According to HSE06, ordered Cs0.5Na0.5InBr2 (P2/m, no. 10) has a formation enthalpy of -1.24 eV/atom. At the r²SCAN+D3(BJ) level, MgSnO3 (P21/m) (-1.5% biaxial strain in the (001) plane) shows a distance from oxygen to the furthest atom in its first coordination sphere of 2.167 Å and an out-of-plane strain normal to (001) of 1.127 %. At the r2SCAN level, PtMgO3 (Cmcm, no. 63) (remark: doubtful) shows an orientationally averaged effective hole mass (harmonic average) of 2.114 mₑ. At the PET-OMat-S (machine-learned potential) level, AlNaS2 (R3m, no. 160) shows a stiffness matrix element C44 of 18.30 GPa, a ν_H of 0.266, a longitudinal sound velocity v_l (polycrystalline) of 6.191 km/s, a speed of sound (shear waves, polycrystal) of 3.494 km/s and a Debye temperature Θ_D from the average sound velocity of 438.3 K. At the PET-MAD-S 1.6 (machine-learned potential) level, V2ZrSrO8 (P-3m1, no. 164) (remark: without LO-TO splitting) shows a maximum zone-center phonon frequency (no LO-TO splitting) of 953 1/cm. At the EAM (force field) level, AgZr2Al (P4/mmm) shows an average volume per atom of 20.6 Å^3/atom. According to BEEF-vdW, AuHf4N2S (P-6m2, no. 187) has an average volume per atom of 15.3 Å^3/atom. According to PBEsol, Co3PtNi2 (P3m1) has a stiffness matrix element C13 of 127.3 GPa, a stiffness matrix element C33 of 434.3 GPa, a stiffness matrix element C44 of 98.08 GPa, a maximum atom-resolved spin moment of 1.814 μB, a ν_H of 0.286 and a longitudinal sound velocity v_l (polycrystalline) of 5.806 km/s.